Computed values

anisotropic Eliashberg theory in PBEsol predicts that LiPtTe (F-43m) has a superconducting temperature by anisotropic Eliashberg theory of 1.8 K.